Ba3Pu2MoO9 (#7)
functional: r²SCAN+U
average volume per atom: 15.9 Å³ per atom